Computed values

formula  case  theory  remark  result
NH2/NH-terminated β-Si3N4(0001) (6.0 NH2/nm², 6.0 NH/nm²)  etch step (*N)2(*NH)Ti(NH2) + HF(g) → (*N)2(*NH)TiF + NH3(g) (HF replacing NH2; Ti in place of the reacting Si atom), 1.50 nm² surface cell  r²SCAN+rVV10  the saddle covers only a later part of the step  zero-point correction to the activation barrier (from the start of the path) -0.02 eV; ZPE correction to the transition-state energy relative to the separated reactants 0.17 eV
α-cristobalite SiO2(101) surface with a single-silanol density of 4.9 nm⁻²  reaction O-Co(C5H5)* + H2S → O-Co(SH)* + CpH (co-reactant's ligand exchange; following O-H* + CoCp2 → O-Co(C5H5)* + CpH; the grafted Co is bonded to one O and one OH of the surface), 1.63 nm² surface cell  r²SCAN+rVV10  the reference surface isn't in its lowest form  difference in zero-point energy between the transition state and the adsorbed state -0.05 eV